DFT results

Task: estimate the r²SCAN+rVV10 result for an N atom (bonded to 2 C and Si, and to Ru of the surface) of intact adsorbed trimethyl(pyrrolidino)silane on pristine Ru(0001) (adsorbed at an areal density of 0.99/nm²).
Answer: shortest N–C bond length 1.50 Å, max. N-C bond distance 1.51 Å, interatomic distance between bonded N and Si atoms 1.81 Å, adsorbate–substrate bond distance d(N–Ru) 2.41 Å and vertical distance above the highest heavy atom of the adsorbate-free surface 2.5 Å